Simulation summary

According to r2SCAN ΔSCF, a Zn atom (neighbours O at 1.93, 2.03, 2.05 and 2.14 Å; H at 1.79 Å; nearest metal Zn at 2.88 Å; 1.79 Å from the defect) at interstitial H (charge -1; as H on metal; nearest metals Zn at 1.8 Å, In at 1.8 Å, Zn at 3.0 Å, Ga at 3.0 Å and In at 3.0 Å) in a-In–Ga–Zn–O with cation ratio In:Ga:Zn = 2:1:2 (remark: not checked against measurements; a learned potential made the glass; usually not the lowest form at this charge; includes a lasting rearrangement of the glass; without the cell's charged background, about 0.2 eV higher per unit of positive charge) has a core-level Zn 2p binding-energy shift (relative to its element's mean in the defect-free film) of -0.07 eV. At the r2SCAN level, cubic zinc-blende GaN with 4.17% of the cations substituted by Gd (fully relaxed, single Ga46Gd2N48 SQS) (remark: not checked against measurements) shows a lattice constant a of 4.533 Å. According to r2SCAN, a Zn atom (neighbours O at 1.88, 1.94, 2.05 and 2.06 Å; nearest metal Zn at 2.91 Å; 4.56 Å from the defect) at an O vacancy (charge +1; the missing O was bonded to 1 In and 2 Ga; nearest metals Ga at 1.7 Å, In at 2.2 Å, Ga at 2.5 Å, Zn at 3.0 Å and Ga at 3.5 Å) in amorphous InGaZnO4 of low density (5.53 g/cm³) (remark: not checked against measurements; a learned potential made the glass; it may ionize in a larger cell; the isotropic part lacks core polarization; this form is never the stable one in HSE06) has an isotropic ⁶⁷Zn hyperfine coupling of 23.6 MHz, a principal ⁶⁷Zn hyperfine value (smallest in size) of 22.8 MHz, a principal ⁶⁷Zn hyperfine value (middle in size) of 23.0 MHz and a principal ⁶⁷Zn hyperfine value (largest in size) of 25.1 MHz. According to optB88-vdW//r2SCAN+rVV10, the reaction Hf(NMe2)4 → Hf(NMe2)4* (between the inhibitors; Hf(NMe2)4 = tetrakis(dimethylamido)hafnium) at a full inhibitor layer of 1,2,4-triazole (bound by triazole → C2H3N3*; 3.8 per nm²), less one molecule per cell, on clean ruthenium (0001) surface (1.57 nm² of surface per supercell) (remark: not checked against measurements; the inhibitors move aside, over an unknown barrier) has a reaction energy (from the separated reactants to the adsorbed products) of -1.46 eV. At the HSE06 ΔSCF on r2SCAN+rVV10 geometries level, a surface Ge atom (bonded to 2 Ge and Si; 0.2 Å above the adsorbate-free surface's top heavy atom) beside reacted 1,3-dimethylimidazol-2-ylidene (turned into C5H9N2 (with H from the slab, with no bond to the surface)) on H-terminated Si0.5Ge0.5(100)-(2×1) (one H per dimer atom) (adsorbed at a surface density of 0.82 × 10¹⁴ per cm²) (remark: one random arrangement of the alloy; a 3p hole stands in for the 3d one; other products may be lower) shows a core-level Ge 3d5/2 binding energy (from the vacuum level of the adsorbate-free surface, calibrated to one measured line) of 33.28 eV and a core-level Ge 3d5/2 binding-energy shift (relative to the substrate's own line) of -0.40 eV. At the PBEsol + Boltzmann transport level, LuRu (space group No. 221) (remark: the same calculation in r2SCAN missed its lab check) shows a phonon-limited resistivity at 295 K of 9.14 μΩ cm, a phonon-limited resistivity at 373 K of 11.4 μΩ cm and a phonon-limited resistivity at 673 K of 18.6 μΩ cm. At the r2SCAN+rVV10 level, the reaction N-H* + Ru(C6H6)(chd) → N-Ru(C6H6)(chd·H)* (Ru(C6H6)(chd) = (benzene)(1,3-cyclohexadiene)ruthenium) on AlN(0001) with 75% of the surface Al atoms bearing NH2 and 25% bearing NH3 (1.00 nm² of surface per supercell) (remark: this method missed its lab check on barriers; a lower path may exist; the polar slab has an unscreened field) shows an activation barrier (from the adsorbed state) of 2.37 eV and a transition-state energy (relative to the separated reactants) of 1.75 eV. At the RPA+rSE@PBEsol//r2SCAN+rVV10 level, acetylacetone (enol) adsorbed on amorphous Al2O3 with 7.2 OH per nm² (associative (non-dissociative) adsorption at 0.90 nm⁻²) (remark: not checked against measurements; one small patch, and a learned potential made the glass; the surface is metastable, as it has a lower form) shows an adsorption energy (negative if bound) of -1.39 eV. At the rev-vdW-DF2//r2SCAN+rVV10 level, the reaction C4H9S* + H2O → BuSH + OH* at a full inhibitor layer of butanethiol (bound by BuSH → C4H9S* + ½ H2; 6.1 per nm²) on clean copper (111) surface (1.48 nm² of surface per supercell) (remark: r2SCAN+rVV10 missed its lab check on layers' densities and losses) shows a reaction energy (from the separated reactants to the adsorbed products) of 0.90 eV, a reaction energy (from the separated reactants to the separated products) of 1.65 eV, a reaction energy (from the separated reactants to the separated products, with the surface annealed) of 1.42 eV and a desorption energy of the gaseous product of 0.75 eV. According to LC-ωPBE-D3(BJ)/SMD//B3LYP-D4 with no outer waters and a literature proton hydration energy, the aqueous half-reaction [Co(NH3)5(H2O)]³⁺ + e⁻ ⇌ [Co(NH3)5(H2O)]²⁺ (remark: the same calculation in ωB97M-V/SMD missed its lab check; the method's mean absolute error on like measurements is 0.44 V) has a standard reduction potential vs SHE of 0.63 V. According to PBEsol, the Σ55 (756)[11-2] symmetric tilt grain boundary in bcc W (remark: the same calculation in r2SCAN missed its lab check) has a grain boundary energy of 2.616 J/m². According to B3LYP-D4/C-PCM with no outer waters, [Mg(C6H4O2)(H2O)4] in aqueous solution (octahedral, singlet, ligand bound by 2 phenolic O; ligand, in any protonation state: catecholate) has a shortest bond length from Mg to the ligand's phenolic O of 2.010 Å, a longest bond length from Mg to the ligand's phenolic O of 2.015 Å, a shortest bond length from Mg to water of 2.111 Å and a longest bond length from Mg to water of 2.155 Å.